First-principles data

reaction Mo(CH3C(O)CC(CH3)O)(acac)2* → Mo(acac)2* + CH3C(O)CC(CH3)O* on Mo(110), acac: acetylacetonate by r2SCAN+rVV10//rev-vdW-DF2 (remark: this method puts whole depositions too far uphill) → reaction energy E_rxn, non-interacting separate adsorbates -1.39 eV
Cu (Fm-3m), free-standing 4.05 nm thick (110) film, 32 atomic layers, 300 K, current along [001] by PBEsol on rescaled r2SCAN geometries (remark: not checked against measurements) → G_ball/W (ΔEF = -0.2 eV) 49.4 G₀/nm, G_ball/W (ΔEF = -0.1 eV) 50.0 G₀/nm, G_ball/W (ΔEF = +0.1 eV) 50.7 G₀/nm, G_ball/W (ΔEF = +0.2 eV) 50.5 G₀/nm